Task: estimate the HSE06 result for an Y_In center in cubic ordered In₀.₂₅Al₀.₇₅As (space group P-43m) (ordered alloy).
Answer: shortest Y–As bond length, q = 0 2.72 Å and yttrium displacement from the lattice site in the 0 charge state 0.02 Å